Computed values

cubic K₂VBr₆ [Fm3̄m] by DFT-r2SCAN => formation energy -1.54 eV per atom
Ti2Pt3 [Cmcm] by DFT-HSE06 (remark: doubtful: it includes the strain energy of another functional's geometry) => formation energy -1.09 eV per atom
rhombohedral Mg₂Pb₂SnS₅ [R3m] by PET-OMat-S (machine-learned potential) => formation energy -0.82 eV per atom
tetragonal Ta₂CuPtPd₁₂ [I4/mmm] by PET-OMAD-S (machine-learned potential) => formation energy -0.35 eV per atom
monoclinic Ti₂NbC [C2/m] by PET-OMat-S (machine-learned potential) => formation energy -0.43 eV per atom
tetragonal Rh₁₂CoNi₃ [P4/mmm] by DFT-r2SCAN => formation energy 0.02 eV per atom
monoclinic ordered Cd₀.₆Zn₀.₄Te [Cm] by DFT-PBEsol => formation energy -0.38 eV per atom
hexagonal YPt₂Ge [P6₃/mmc] by DFT-PBEsol => formation energy -0.99 eV per atom